1. Y4NiPd (C2/c): r²SCAN n(Y 4d) per atom summed over filled states 2.0, yttrium 4d band centre (filled states only, Fermi level at zero) -1.60 eV, n(Ni 3d) per atom summed over filled states 8.8, nickel 3d band centre (filled states only, Fermi level at zero) -2.14 eV, n(Pd 4d) per atom summed over filled states 9.3, palladium 4d band centre (filled states only, Fermi level at zero) -3.63 eV
2. Al2Mn3Si3O12 (Ia-3d): r2SCAN+U n(Mn 3d) per atom summed over filled states 5.2, band center ε_3d − E_VBM of occupied Mn states -1.99 eV, n(Al 3p) per atom summed over filled states 0.7, band center ε_3p − E_VBM of occupied Al states -5.59 eV, n(Si 3p) per atom summed over filled states 0.9, band center ε_3p − E_VBM of occupied Si states -5.38 eV
3. Ni4GeSi3 (Pm): r²SCAN n(Si 3p) per atom summed over filled states 2.9, silicon 3p band centre (filled states only, Fermi level at zero) -4.64 eV
4. NaLaN4H8 (Cc): r²SCAN n(La 5d) per atom summed over filled states 1.2, band center ε_5d − E_VBM of occupied La states -2.36 eV, n(La 4f) per atom summed over filled states 0.2, band center ε_4f − E_VBM of occupied La states -1.36 eV, n(N 2p) per atom summed over filled states 4.3, band center ε_2p − E_VBM of occupied N states -2.76 eV
5. moganite-type AlPO4 (P2/c): r²SCAN n(Al 3p) per atom summed over filled states 0.7, band center ε_3p − E_VBM of occupied Al states -4.32 eV, n(P 3p) per atom summed over filled states 1.1, band center ε_3p − E_VBM of occupied P states -5.13 eV, n(O 2p) per atom summed over filled states 5.1, band center ε_2p − E_VBM of occupied O states -2.62 eV
6. EuSe2O5 (P-1): r²SCAN n(Eu 5d) per atom summed over filled states 0.9, europium 5d band centre (filled states only, Fermi level at zero) -5.01 eV, n(Eu 4f) per atom summed over filled states 6.6, europium 4f band centre (filled states only, Fermi level at zero) -0.69 eV, n(Se 4p) per atom summed over filled states 2.2, selenium 4p band centre (filled states only, Fermi level at zero) -6.27 eV
7. C8H12N2O3 (P21): r2SCAN+rVV10 n(C 2p) per atom summed over filled states 2.6, band center ε_2p − E_VBM of occupied C states -5.26 eV, n(H 1s) per atom summed over filled states 0.6, band center ε_1s − E_VBM of occupied H states -5.74 eV, n(O 2p) per atom summed over filled states 4.7, band center ε_2p − E_VBM of occupied O states -2.74 eV
8. Cr2PdPt5 (Pbam): r²SCAN n(Cr 3d) per atom summed over filled states 4.8, chromium 3d band centre (filled states only, Fermi level at zero) -2.18 eV, n(Pd 4d) per atom summed over filled states 9.3, palladium 4d band centre (filled states only, Fermi level at zero) -3.17 eV, n(Pt 5d) per atom summed over filled states 9.0, platinum 5d band centre (filled states only, Fermi level at zero) -3.57 eV
9. Sr8Si11 (Imm2): r²SCAN n(Si 3p) per atom summed over filled states 3.4, silicon 3p band centre (filled states only, Fermi level at zero) -2.94 eV
10. Ir5Y2P2 (P4/mmm): r²SCAN n(Y 4d) per atom summed over filled states 2.2, yttrium 4d band centre (filled states only, Fermi level at zero) -3.25 eV, n(Ir 5d) per atom summed over filled states 7.9, iridium 5d band centre (filled states only, Fermi level at zero) -2.99 eV, n(P 3p) per atom summed over filled states 3.4, phosphorus 3p band centre (filled states only, Fermi level at zero) -5.85 eV
11. Ca8Ir2Ga (C2/m): r²SCAN n(Ir 5d) per atom summed over filled states 8.9, iridium 5d band centre (filled states only, Fermi level at zero) -1.98 eV, n(Ga 4s) per atom summed over filled states 1.7, gallium 4s band centre (filled states only, Fermi level at zero) -5.66 eV, n(Ga 4p) per atom summed over filled states 3.4, gallium 4p band centre (filled states only, Fermi level at zero) -1.12 eV
12. Pt4Ni7Ge (Cm): r²SCAN n(Ge 4p) per atom summed over filled states 3.0, germanium 4p band centre (filled states only, Fermi level at zero) -5.24 eV
13. Ag5Ba (P6/mmm): r²SCAN n(Ba 5p) per atom summed over filled states 6.0, barium 5p band centre (filled states only, Fermi level at zero) -14.15 eV, n(Ag 4d) per atom summed over filled states 9.9, silver 4d band centre (filled states only, Fermi level at zero) -4.89 eV
14. C14H19NO4S (P21): r2SCAN+rVV10 n(C 2p) per atom summed over filled states 2.7, band center ε_2p − E_VBM of occupied C states -4.83 eV, n(H 1s) per atom summed over filled states 0.6, band center ε_1s − E_VBM of occupied H states -5.28 eV, n(O 2p) per atom summed over filled states 4.5, band center ε_2p − E_VBM of occupied O states -3.86 eV
15. Sn4Ga2In (Cmmm): r²SCAN n(Ga 4p) per atom summed over filled states 2.1, gallium 4p band centre (filled states only, Fermi level at zero) -3.77 eV, n(Sn 5s) per atom summed over filled states 1.5, tin 5s band centre (filled states only, Fermi level at zero) -6.66 eV, n(Sn 5p) per atom summed over filled states 2.3, tin 5p band centre (filled states only, Fermi level at zero) -3.05 eV
16. In3Ir2Ba2 (C2/m): r²SCAN n(Ba 5p) per atom summed over filled states 5.9, barium 5p band centre (filled states only, Fermi level at zero) -13.76 eV, n(Ir 5d) per atom summed over filled states 8.4, iridium 5d band centre (filled states only, Fermi level at zero) -2.03 eV, n(In 5s) per atom summed over filled states 1.3, indium 5s band centre (filled states only, Fermi level at zero) -5.75 eV
17. BiZnY4 (F-43m): r²SCAN n(Bi 6p) per atom summed over filled states 3.8, bismuth 6p band centre (filled states only, Fermi level at zero) -2.96 eV
18. Mo2Ni3Pt4 (C2/m): r²SCAN n(Mo 4d) per atom summed over filled states 5.2, molybdenum 4d band centre (filled states only, Fermi level at zero) -3.39 eV, n(Ni 3d) per atom summed over filled states 8.8, nickel 3d band centre (filled states only, Fermi level at zero) -1.84 eV, n(Pt 5d) per atom summed over filled states 8.9, platinum 5d band centre (filled states only, Fermi level at zero) -4.25 eV
19. Ti2Te (Cmcm): r²SCAN n(Ti 3d) per atom summed over filled states 3.1, titanium 3d band centre (filled states only, Fermi level at zero) -1.48 eV, n(Te 5s) per atom summed over filled states 1.7, tellurium 5s band centre (filled states only, Fermi level at zero) -13.20 eV, n(Te 5p) per atom summed over filled states 4.3, tellurium 5p band centre (filled states only, Fermi level at zero) -5.14 eV
20. GaFe3C (R-3m): r²SCAN n(C 2p) per atom summed over filled states 3.6, carbon 2p band centre (filled states only, Fermi level at zero) -5.59 eV
21. OsZrP (P-62m): r²SCAN n(Zr 4d) per atom summed over filled states 3.2, zirconium 4d band centre (filled states only, Fermi level at zero) -3.26 eV, n(Os 5d) per atom summed over filled states 7.0, osmium 5d band centre (filled states only, Fermi level at zero) -3.10 eV, n(P 3p) per atom summed over filled states 3.6, phosphorus 3p band centre (filled states only, Fermi level at zero) -5.40 eV
22. InPd (Cmcm): r²SCAN n(Pd 4d) per atom summed over filled states 9.4, palladium 4d band centre (filled states only, Fermi level at zero) -3.36 eV, n(In 5s) per atom summed over filled states 1.0, indium 5s band centre (filled states only, Fermi level at zero) -6.51 eV, n(In 5p) per atom summed over filled states 2.0, indium 5p band centre (filled states only, Fermi level at zero) -3.79 eV
23. AuTa4C2S (P-6m2): r²SCAN n(Ta 5d) per atom summed over filled states 3.9, tantalum 5d band centre (filled states only, Fermi level at zero) -4.06 eV, n(Au 5d) per atom summed over filled states 9.5, gold 5d band centre (filled states only, Fermi level at zero) -4.85 eV, n(C 2p) per atom summed over filled states 3.3, carbon 2p band centre (filled states only, Fermi level at zero) -5.43 eV
24. Sn3PdIrRhLa3 (P-6): r²SCAN n(Ir 5d) per atom summed over filled states 8.1, iridium 5d band centre (filled states only, Fermi level at zero) -2.29 eV, n(Pd 4d) per atom summed over filled states 9.3, palladium 4d band centre (filled states only, Fermi level at zero) -3.15 eV, n(Sn 5s) per atom summed over filled states 1.3, tin 5s band centre (filled states only, Fermi level at zero) -7.43 eV
25. IrMgSb (F-43m): r²SCAN n(Ir 5d) per atom summed over filled states 8.5, iridium 5d band centre (filled states only, Fermi level at zero) -2.60 eV, n(Sb 5s) per atom summed over filled states 1.7, antimony 5s band centre (filled states only, Fermi level at zero) -10.15 eV, n(Sb 5p) per atom summed over filled states 3.6, antimony 5p band centre (filled states only, Fermi level at zero) -4.00 eV
26. La6Si2N (P21/c): r²SCAN n(N 2p) per atom summed over filled states 3.9, nitrogen 2p band centre (filled states only, Fermi level at zero) -3.24 eV
27. Ga5U3 (Cmcm): r²SCAN n(U 6d) per atom summed over filled states 2.8, uranium 6d band centre (filled states only, Fermi level at zero) -2.33 eV, n(U 5f) per atom summed over filled states 2.8, uranium 5f band centre (filled states only, Fermi level at zero) -0.61 eV, n(Ga 4s) per atom summed over filled states 1.0, gallium 4s band centre (filled states only, Fermi level at zero) -6.00 eV
28. CeTlRbF6 (P42nm): r²SCAN n(Ce 5d) per atom summed over filled states 1.2, band center ε_5d − E_VBM of occupied Ce states -2.89 eV, n(Ce 4f) per atom summed over filled states 0.8, band center ε_4f − E_VBM of occupied Ce states -1.96 eV, n(F 2p) per atom summed over filled states 5.5, band center ε_2p − E_VBM of occupied F states -2.14 eV
29. RuCo2Mn3As3 (Amm2): r²SCAN n(Mn 3d) per atom summed over filled states 5.6, manganese 3d band centre (filled states only, Fermi level at zero) -3.28 eV, n(Co 3d) per atom summed over filled states 8.0, cobalt 3d band centre (filled states only, Fermi level at zero) -2.02 eV, n(Ru 4d) per atom summed over filled states 7.5, ruthenium 4d band centre (filled states only, Fermi level at zero) -2.78 eV
30. C21H12OS2 (P2/c): r2SCAN+rVV10 n(C 2p) per atom summed over filled states 2.7, band center ε_2p − E_VBM of occupied C states -5.53 eV, n(H 1s) per atom summed over filled states 0.7, band center ε_1s − E_VBM of occupied H states -6.71 eV, n(O 2p) per atom summed over filled states 4.5, band center ε_2p − E_VBM of occupied O states -4.68 eV
31. Ca2Zn4GaSi3 (P-4m2): r²SCAN n(Zn 3d) per atom summed over filled states 9.9, zinc 3d band centre (filled states only, Fermi level at zero) -7.99 eV, n(Ga 4s) per atom summed over filled states 1.5, gallium 4s band centre (filled states only, Fermi level at zero) -6.47 eV, n(Ga 4p) per atom summed over filled states 2.9, gallium 4p band centre (filled states only, Fermi level at zero) -3.60 eV
32. Mn3Sb4N4H10O2S8 (P-1): r2SCAN+rVV10 n(Mn 3d) per atom summed over filled states 5.2, band center ε_3d − E_VBM of occupied Mn states -2.36 eV, n(Sb 5s) per atom summed over filled states 1.8, band center ε_5s − E_VBM of occupied Sb states -8.79 eV, n(Sb 5p) per atom summed over filled states 2.1, band center ε_5p − E_VBM of occupied Sb states -3.76 eV